DFT results

According to rMS-RPBEl, Sc5Sb4Bi [Immm] has an electronic density of states near the Fermi level (within about 0.4 eV) of 0.195 states/eV per atom.
According to r2SCAN+SOC, Sn replacing As (SnAs) in Nb3AsTe3 [P63/m] (substitution level 1/6) has an electronic density of states near the Fermi level (within about 0.4 eV) of 0.417 states/eV per atom.
According to DFT (r2SCAN), a neutral Pt-on-W antisite in W2IrPt [P4/mmm] (36-atom cell) has an electronic density of states near the Fermi level (within about 0.4 eV) of 0.620 states/eV per atom.
At the HISS level, Hf substituting for Ta (next to 8 Ta) in Ta7Mo [C2/m] (1 in 28) shows an electronic density of states near the Fermi level (within about 0.4 eV) of 0.864 states/eV per atom.